DFT results

Fm-3m Pd(110) on Pbcn BiVO4(010) / r²SCAN+rVV10 with HSE06 band edges (remark: this method failed a lab check: a barrier's change between two metals on one substrate) / electron barrier 0.905 eV / hole barrier 2.64 eV